Calculated properties

Within r²SCAN, an O atom (neighbours Ga at 1.93 Å (which has 4 O), In at 2.20 Å (5 O), In at 2.26 Å (5 O), In at 2.28 Å (5 O); 2.64 Å from the defect) at an O vacancy holding one H (charge -1; as H on metal; the missing O was bonded to 2 In and 1 Ga; nearest metals Ga at 1.8 Å, In at 2.2 Å, In at 2.5 Å, Ga at 3.2 Å and In at 3.5 Å) in low-density non-crystalline InGaZnO4 (mass density 5.24 g/cm³) (remark: not checked against measurements; a learned potential made the glass; metals trap two of the electrons, and in HSE06 such forms are almost never as stable as charge +1; includes a lasting rearrangement of the glass; without the cell's charged background, about 0.2 eV higher per unit of positive charge; with the core hole its sign may differ) is found to have an initial-state O 1s binding-energy shift (relative to its element's mean in the defect-free film) of 0.74 eV and an initial-state O 1s binding-energy shift (relative to the same atom without the defect) of 0.62 eV.